Calculated properties

formula; case; functional; remark; average ionization potential of the two surfaces [eV]; EA (average of both surfaces) [eV]; computed bandgap (counting any surface states) [eV]
freestanding (110)-oriented HfO₂ thin film 8 cation layers thick, cut from the ferroelectric orthorhombic Pca2_1 phase; bulk polarization along c, pristine surfaces; HSE06 on r²SCAN+rVV10 geometries; "not checked against measurements; the k-mesh can miss a band edge"; 6.54; 1.44; 5.1